Computed values

tetragonal rutile O2Sn, Pd substitutional on Sn, charge +1, spin 1/2, about C2v symmetry, nucleus: Sn with 6 O at 2.06 to 2.13 Å, 4.84 Å from the atom with the most spin / HSE06 (remark: the isotropic part lacks core polarization) / principal ¹¹⁹Sn hyperfine coupling constant of smallest magnitude: 5.19 MHz / principal ¹¹⁹Sn hyperfine coupling constant of intermediate magnitude: 5.24 MHz / largest-magnitude principal value of the ¹¹⁹Sn hyperfine tensor: 5.66 MHz